{"formula": "Zr7TiC2N2", "sg": "Imm2", "xc": "PBEsol", "longitudinal speed of sound in a polycrystal [km/s]": 6.827, "transverse speed of sound in a polycrystal [km/s]": 3.812, "elastic Debye temperature [K]": 504.4}
{"formula": "Sn3Ge2S10", "sg": "No. 164", "xc": "DSH", "computed smallest direct gap [eV]": 2.179}
{"formula": "1T-PdSe2", "xc": "WC", "density of states within about 0.2 eV of the Fermi level [states/eV per atom]": 0.417, "mean Fermi velocity [10⁵ m/s]": 5.089}
{"formula": "SiC2N4", "sg": "No. 224", "case": "pressurized to 4 GPa", "xc": "HSE06", "computed band gap [eV]": 5.56}
{"formula": "nickel gallium phosphide NiGaP", "sg": "No. 216", "xc": "RPA@r2SCAN", "formation energy [eV per atom]": -0.27}
{"formula": "SnSiGe2", "sg": "No. 12", "xc": "PBEsol", "remark": "without LO-TO splitting", "highest zone-center phonon frequency [cm⁻¹]": 377}
{"formula": "Pt2Pb3Se2Te3", "sg": "R3m", "xc": "r²SCAN", "volume [Å³ per atom]": 26.6}
{"formula": "tantalum oxide TaO", "sg": "No. 166", "case": "pressurized to 8 GPa", "xc": "vdW-DF3-opt1", "lowest optical phonon at the zone centre (negative if imaginary) [cm⁻¹]": 213.5}